orthorhombic intermetallic Pt₅Zn₃ in Cmmm was studied in MS0, where its formation energy from the elements equals -0.45 eV atom⁻¹.
orthorhombic aluminum niobium oxide (AlNbO₄) in Cmcm was studied in BLYP, where its average volume per atom equals 12.7 Å³ per atom.